First-principles data

[DFT-PBEsol] Ga3AlN4 (space group P3m1): volume = 11.5 Å³ per atom